DFT results

Within r²SCAN+rVV10, the (0001) surface of Cu2Sn3 (P6_3/mmc) (6.3 Å thick) (remark: doubtful: it includes the strain energy of another functional's geometry) is found to have a surface energy σ of 0.9 J m-2.
The (11-20) surface of IrNiSi4 (R-3m) (7.8 Å thick) was studied in r²SCAN, where its surface energy σ equals 1.4 J m-2.
The (101) surface of TiZn (P4/mmm) (4.5 Å film) was studied in LDA (VWN) (remark: doubtful: it includes the strain energy of another functional's geometry), where its surface energy σ equals 2.0 J m-2.
The (10-10) surface of CoCuSn2 (P-3m1) (6.9 Å thick) was studied in PET-OMat-S (machine-learned potential), where its surface energy σ equals 0.9 J m-2.